{"compound": "La2NbAsO8", "space_group": "I-4m2", "system": "-1% biaxial strain in the (100) plane", "method": "revM11", "theoretical bandgap [eV]": 11.70}
{"compound": "B1 N2 Na2 Rb1", "space_group": "I4/mmm, no. 139", "system": "on the lattice of KNa2BN2", "method": "HSE06 hybrid DFT", "theoretical bandgap [eV]": 3.49}
{"compound": "Al3 Rh1 Ru2", "space_group": "Cmmm, no. 65", "method": "mBEEF", "theoretical bandgap [eV]": 0.00}
{"compound": "V2CGa", "space_group": "R-3m", "method": "r2SCAN+SOC", "theoretical bandgap [eV]": 0.00}